First-principles data

monoclinic GeSSeSn (Pm, No. 6), +1.5% shear strain between [100] and [001] / GLLB-SC / hole eff. mass (directional harmonic avg.): 0.845 m0